First-principles data

formula, system, functional, remark, highest harmonic frequency of the guest (host atoms fixed) [cm-1], 2nd highest harmonic frequency of the guest (host atoms fixed) [cm-1], rigid-host harmonic frequency ω of guest mode 3 (in descending order of frequency) [cm-1], rigid-host harmonic frequency ω of guest mode 4 (in descending order of frequency) [cm-1], rigid-host harmonic frequency ω of guest mode 5 (in descending order of frequency) [cm-1], rigid-host harmonic frequency ω of guest mode 6 (in descending order of frequency) [cm-1]
BPSG oxide with atomic ratios B/Si = 3/14 and P/Si = 2/14 (simulation cell Si28B6P4O75), "one CH4 molecule, energetically preferred site in one glass model, centered 3.03 Å from the nearest atom of the unperturbed network, closest approach H–O at 2.47 Å, guest at rest", r²SCAN+rVV10, the glass is a bond-switching model, 3170, 3140, 3110, 3010, 1550, 1540